Computed values

Task: estimate the LDA on r2SCAN+rVV10 geometries result for a free-standing (100) slab of antipolar orthorhombic (Pbca) Hf₀.₅Zr₀.₅O₂ with 6 cation layers (Miller indices referred to a 10.0 × 5.2 × 5.1 Å cell, alternating Hf and Zr planes, 2 HCl adsorbed per 27 Å² cell on each surface) (remark: not checked against measurements; the bare film is only metastable).
Answer: [E(slab + n HCl) − E(bare slab) − n E(HCl)]/n -2.133 eV

Task: estimate the r2SCAN+rVV10 result for a free-standing (100) slab of antipolar orthorhombic (Pbca) HfO₂ with 6 cation layers (indexed in a 10.0 × 5.2 × 5.0 Å basis, double-sided HF adsorption, 1 per side per 26 Å² cell) (remark: not checked against measurements; the bare film is only metastable).
Answer: [E(slab + n HF) − E(bare slab) − n E(HF)]/n -2.591 eV

Q: What does PBEsol on r2SCAN+rVV10 geometries give for a free-standing (010) slab of polar orthorhombic (Pca21) ZrO₂ with 6 cation layers (P ∥ c, 2 HCl(ads) per face, 27 Å² cell) (remark: not checked against measurements; the bare film is only metastable)?
A: The [E(slab + n HCl) − E(bare slab) − n E(HCl)]/n is -1.691 eV.